Calculated properties

Within r²SCAN on r²SCAN+rVV10 geometries, an As atom (in AsH2; bonded to 2 H, and to 2 Al of the surface) of reacted AsH3 (split into AsH2 (on Al) and H (on N)) on clean (10-10)-oriented AlN surface (surface coverage 1.08 nm⁻²) (remark: other products may be lower) is found to have a Bader charge of As (ground state) of -0.30 e, a Bader charge of As (with the core hole, counting its charge) of -0.21 e and an adsorbate's gain of Bader electrons with the core hole (which overstates the charge transfer) of 0.29.

Gallium-site cadmium in GaAs (charge -1, atom: As with 3 Ga at 2.41 Å and 1 Cd at 2.58 Å, 2.6 Å from the defect) was studied in r²SCAN, where its Bader charge of As (ground state) equals -0.68 e and its change in the Bader charge of As (from the perfect crystal) equals -0.01 e.

Within r²SCAN, a defect pair of indium-site silicon and gallium-site zinc in CuAu-I ordered In0.5Ga0.5As (ordered model with indium and gallium on alternate (001) planes (actual alloy mostly disordered), defect charge 0) is found to have a Bader charge of As (one atom 4.3 Å from the defect's centre, the lower in value of 2 sorts there) of -0.76 e, a Bader charge of As (one atom 4.3 Å from the defect's centre, the higher in value of 2 sorts there) of -0.70 e, a Bader charge of Ga (one atom 4.6 Å from the defect's centre) of 0.68 e, a Bader charge of In (one atom 5.4 Å from the defect's centre) of 0.70 e and a Bader charge of Ga (mean over 2 atoms 5.4 Å from the defect's centre) of 0.68 e.